Calculated properties

Compound  Space group  Case  Method  Remark  Result
the aqueous cleavage of the Si-C bond of SiF3-CH2OH (a cluster model of a low-k film, as made or after a plasma) by HF  -  3 further explicit waters, etchant at 1 mol/L, an alternative to the lowest path found, associative path  DLPNO-CCSD(T)/CBS//B3LYP-D4 plus ωB97M-V/SMD solvation  this method missed its lab check  Gibbs energy barrier at 25 °C (largest rise from the reactants or any minimum reached first) 140.2 kJ/mol
beta-Ga2O3  C2/m  In on Ga's site next to interstitial O, in its lowest form at each charge  HSE06  the pair may not be bound; not checked against measurements  relaxation volume (charge 0) 15.6 Å³; slope of the formation energy with tensile biaxial strain in the (001) plane (charge 0) -216 meV/%; slope of the formation energy with tensile strain under uniaxial stress along [100] (charge 0) -19 meV/%
the reaction Al(C2H5)F2* → AlF2* + C2H5* on Al/Ru-terminated RuAl(110)  -  -  rev-vdW-DF2  this method missed its lab check  activation barrier from the adsorbed reactant 0.05 eV; energy of the transition state relative to the gas-phase reactant -1.79 eV
the gas-phase protolysis Pt(MeCp)(CH3)3 + CH3CH2OH → Pt(CH3CH2O)(MeCp)(CH3)2 + CH4  -  -  transition-state theory with Eckart tunneling on PBE0-D3(BJ)//ωB97X-D3(BJ)  the same calculation in ωB97M-V missed its lab check on rates  log10 of the rate constant in cm³ molecule⁻¹ s⁻¹ (100 °C, high-pressure limit) -37.7; log10 of the rate constant in cm³ molecule⁻¹ s⁻¹ (200 °C, high-pressure limit) -33.1; log10 of the rate constant in cm³ molecule⁻¹ s⁻¹ (300 °C, high-pressure limit) -29.9; log10 of the rate constant in cm³ molecule⁻¹ s⁻¹ (400 °C, high-pressure limit) -27.7
a Si dangling bond (backed by two O and one Si) near the interface of SiO2 on Si(110)  -  1.4 Å into the amorphous SiO2 from interface 1, total charge 0, reaction: Si-F + H2O → Si-OH + HF  RPBE  one path at one site in one model; a route with other bond changes is lower; not checked against measurements  forward barrier 1.77 eV
transition state of the gas-phase ligand exchange Hf(N(CH3)2)3Cp + SiH2Cl2 → Hf(N(CH3)2)2CpCl + SiH2ClN(CH3)2  -  reaction path with 2S+1 = 1  ωB97X-D3(BJ)  -  magnitude of the imaginary frequency 80 cm-1; Hf-Si distance (additional bond between the two reactants) 2.96 Å; Hf-Si Mayer bond order (additional bond between the two reactants) 0.21; Hf-H distance (additional bond between the two reactants) 2.08 Å; Hf-H Mayer bond order (additional bond between the two reactants) 0.34; total Hirshfeld charge on the first reactant's atoms 0.15 e
pristine Al(111)  -  C atom (bonded to 3 H and Al; one of 2 alike) of intact adsorbed AlMe2(OiPr), adsorbed at an areal density of 0.91/nm²  r2SCAN+rVV10  -  shortest bond length C-H 1.09 Å; longest bond length C-H 1.10 Å; bond length C-Al 1.97 Å; height above the adsorbate-free surface's top heavy atom 3.5 Å
clean Si0.5Ge0.5(001)-2×1, strained to the lattice of Si (−2.0%)  -  reaction N (adatom) + Si (top layer) → N (top layer) + Si (adatom) (an adatom's exchange into the top layer), 2.36 nm² cell  transition-state theory on r2SCAN+rVV10  not checked against measurements; a bare dimer is flat rather than buckled in some state; may be too high, as neighbouring dimers tilt alike at a saddle; one random arrangement of the alloy  log10 of the rate constant of crossing the barrier in s⁻¹ (from an intermediate, 400 °C) 3.8; log10 of the rate constant of crossing the barrier in s⁻¹ (from an intermediate, 600 °C) 6.0; log10 of the rate constant of crossing the barrier in s⁻¹ (from an intermediate, 800 °C) 7.4; log10 of the rate constant of crossing the barrier in s⁻¹ (from an intermediate, 1000 °C) 8.3
3C-SiC  F-43m  interstitial Si, 3C polytype, charge +2, Td symmetry, atom: the defect's Si, with 4 C and 6 Si as neighbours  r²SCAN  the ground state's spin is unsure; another spin is lower in r2SCAN  on-site force constant (stiffest axis, with all other atoms held) 28.2 eV/Å²; on-site force constant (middle axis, with all other atoms held) 27.3 eV/Å²; on-site force constant (softest axis, with all other atoms held) 26.2 eV/Å²
amorphous indium gallium zinc oxide with an atomic ratio of In:Ga:Zn = 1:3:6  -  Zn atom (bonded to 4 O at 1.90 to 2.32 Å), quenched sample no. 8, free of defects  LAK on r2SCAN geometries  such values missed their lab check; a learned potential made the glass; the sign means little, as η is near 1  quadrupole coupling C_Q of ⁶⁷Zn 31.8 MHz
amorphous In-Ga mixed oxide with a molar In-to-Ga ratio of 3:1  -  O atom (bonded to 3 In; 3.05 Å from the defect) at an O vacancy (charge +2; the missing O was bonded to 2 In and 2 Ga; nearest metals Ga at 2.0 Å, Ga at 2.1 Å, In at 2.6 Å, In at 2.7 Å and In at 3.6 Å)  LAK on r2SCAN geometries  such values missed their lab check; a learned potential made the glass  quadrupole coupling C_Q of ¹⁷O 4.04 MHz
lone antimony atom on a free-standing one-layer GaS membrane with one missing S atom in the top face  -  in its most strongly bound position  r2SCAN+rVV10  -  height above the sheet's mid-plane 2.44 Å; Bader charge of Sb -0.20 e; Hirshfeld moment of Sb 0.47 μB; net spin moment 1 μB; shortest Sb-Ga distance 2.55 Å